Compound; Symmetry; System; Method; Remark; Result
3C-SiC; F4̄3m, #216; Fe_Si defect, 3C polytype, charge 0, spin 2, about C3v symmetry, nucleus: C with 4 Si at 1.88 to 1.89 Å, 4.75 Å from the atom with the most spin, mean of 3 alike; DD-PBE0 on HSE06 geometries; may be spin-contaminated; "¹³C isotropic hyperfine parameter a_iso 1.27 MHz; ¹³C anisotropic hyperfine parameter b (A∥ = a + 2b) 0.22 MHz; Voronoi spin population of the atom 0.003 electrons"
Ru; P63/mmc; randomly placed Zr atoms on Ru sites, 12.0 per 100 lattice sites; PBEsol; -; "calculated density 11.8 g/cc; (V − V_perfect)/V_perfect at equal number of lattice sites (uncertainty ≥ 0.5 pp) 6.3 %"
stibnite Sb2S3; Pnma; interstitial Na; r²SCAN+rVV10; this charge state isn't settled; nearest-neighbour Na–S distance, charge state -1 2.57 Å
cubic CdS; F4̄3m, #216; Agᵢ defect; DD-RSH-CAM; -; nearest-neighbour Ag–S distance, charge state +1 2.57 Å
gas-phase ligand-exchange reaction TaH(CH₃)₂Cl₂ + AlH₃ → TaH₂(CH₃)Cl₂ + AlH₂(CH₃); -; -; CCSD(T)//ωB97X-D3(BJ); not checked against measurements; 298 K reaction enthalpy 7.4 kJ mol⁻¹
α-GaN; -; Mn_Ga-Sn_Ga, lowest-energy configuration for each charge state; r²SCAN; not checked against measurements; "relaxation volume in charge state 0 10.4 Å³; rate of change of formation energy with (001) in-plane biaxial tensile strain at charge 0 -195 meV/%; strain derivative of the defect formation energy for uniaxial stress along [100] (tensile strain positive), charge state 0, minimum over defect orientations -70 meV/%; maximum ∂E_form/∂ε over orientations, uniaxial tension along [100] with lateral relaxation, charge state 0 -59 meV/%"
the reaction AlH(CH3)2* → AlH(CH3)* + CH3* on Al-terminated Al3Ti(110) precovered with 15.0 F per nm²; -; 1.4 nm² cell; harmonic transition-state theory on r²SCAN+rVV10//rev-vdW-DF2; "the same calculation in rev-vdW-DF2 missed its lab check on clean surfaces' barriers; the surface itself rearranges; an adsorbed state may be short-lived; the layer has a lower arrangement that the search missed; the barrier may be too high, as the path starts above the reactants' lowest state; the saddle has no imaginary mode on a rigid slab; the layer rearranges into a higher form than its reference, and a lower one may exist; may include a further rebuilding of the surface; the saddle is mainly another motion than the bond's breaking"; "log10 of the forward rate constant in s⁻¹ at 200 °C -4.9; log10 of the forward rate constant in s⁻¹ at 300 °C -2.0; log10 of the forward rate constant in s⁻¹ at 400 °C 0.2"
H-covered AlN(0001)-2×2 with N adatoms; -; neutral B atom on Al's site, 1.00 nm² cell; RPBE//r²SCAN+rVV10; "r2SCAN+rVV10 missed its lab check; includes a rearrangement of the surface; the dopant has lost some of that site's bonds"; "segregation energy from the fifth atomic layer to an adatom-bearing site in the top atomic layer (negative if favorable) 0.07 eV; energy of segregation to atomic layer 3 from atomic layer 5 (negative values favor segregation) -0.61 eV"